First-principles data

r²SCAN run on tetragonal Bi2Ga2Rh4K (space group P4/mmm) finished: formation energy = -0.48 eV per atom
r²SCAN run on orthorhombic AgThAsO (space group Cmme) finished: formation energy = -1.98 eV per atom
r²SCAN run on PdGa5Al3O14 (space group R3) finished: formation energy = -2.20 eV per atom
HSEsol run on tetragonal Zn17Cd18BaSe36 (space group P-4m2) finished: formation energy = -0.80 eV per atom
HSE06 run on MgZnInIrTeO8 (space group P21) finished: formation energy = -1.39 eV per atom
r²SCAN run on monoclinic VSn3Mg7LiO16 (space group P2) finished: formation energy = -2.51 eV per atom
r²SCAN run on orthorhombic FeMoAs2 (space group Pnma) finished: formation energy = -0.18 eV per atom
r2SCAN+D4 run on monoclinic CuAgSb2S4 (space group C2/c) finished: formation energy = -0.27 eV per atom
r²SCAN run on orthorhombic Os2CeB2 (space group Fddd) finished: formation energy = -0.54 eV per atom
r2SCANh run on monoclinic Nb3NaO8 (space group P21/m) finished: formation energy = -2.79 eV per atom
PBEsol run on orthorhombic Zr5ScGeN2Te (space group Pmmn) finished: formation energy = -1.28 eV per atom
r²SCAN run on monoclinic GaScAc2O6 (space group P21/c) finished: formation energy = -3.40 eV per atom